crystal & symmetry & theory & elastic stiffness constant C$_{33}$ [GPa] & elastic stiffness constant C$_{44}$ [GPa] & polycrystalline Poisson's ratio ν (Hill average) & longitudinal wave velocity of the polycrystalline aggregate [km s⁻¹] & transverse wave speed c$_{T}$ in a polycrystalline solid [km s⁻¹] & elastic-constant Debye temperature T$_{D}$ [K] \\
\hline
Sr$_{2}$AuO$_{2}$Cl & R-3m, no. 166 & PBEsol & 83.69 & 14.24 & 0.351 & 3.735 & 1.790 & 215.1 \\
YRuSi & P4/nmm & HSE06 & 139.2 & 52.80 & 0.241 & 5.674 & 3.316 & 409.7 \\